- Sn2SeSO10 (C2), at 4.5 GPa: HSE06 calculated smallest direct gap 4.545 eV